Computed values

When Sc$_3$YS$_6$ [#8] is calculated with LDA (remark: doubtful: it includes the strain energy of another functional's geometry), the ΔH$_{mix}$ relative to Sc$_2$S$_3$ (P$\bar{3}$m1) and Y$_2$S$_3$ (P$\bar{3}$m1) is 14.41 meV per atom.